r2SCAN+rVV10 predicts that OH adsorbed on a bare anatase TiO$_2$(001) slab (coverage 0.78 per nm², intact) (remark: the real surface's reconstruction is left out; the surface is metastable, as it has a lower form; a bond of the surface opens) has a shortest O_ads–Ti_surf bond distance of 1.74 Å, a minimum H···O distance of the O–H···O hydrogen bonds donated by the adsorbate of 1.50 Å and a largest change in d(O–H) from the free to the adsorbed molecule of 0.051 Å.